Calculations on a statistically disordered mixed crystal of V$_{0.25}$W$_{0.75}$S$_{2}$ (R3m) with r²SCAN+rVV10 yield a mixing energy of 12.1 meV/atom, an interaction parameter of 0.194 eV per shared site, a density of 6.69 g/cm³ and a volume above Vegard's law of -1.3 %.

Calculations on a statistically disordered mixed crystal of Fe$_{1.5}$Ni$_{1.5}$P (I$\bar{4}$) with DFT (r2SCAN) yield a mixing energy of 24.2 meV/atom, an interaction parameter of 0.129 eV per shared site, a net spin moment of 0.96 μB/atom, a density of 7.58 g/cm³ and a volume above Vegard's law of 0.9 %.

Calculations on a random alloy of Lu0.375Sc0.625VO4 (I41/amd) with DFT (r2SCAN) yield a mixing energy of 4.2 meV/atom, an interaction parameter of 0.107 eV per shared site, a density of 4.77 g/cm³ and a volume above Vegard's law of 0.1 %.

Calculations on a statistically disordered mixed crystal of Mo$_{0.238}$W$_{0.762}$Si$_{2}$ (I4/mmm) with DFT (r2SCAN) yield a mixing energy of -0.7 meV/atom, an interaction parameter of -0.012 eV per shared site, a density of 9.05 g/cm³ and a volume above Vegard's law of 0.0 %.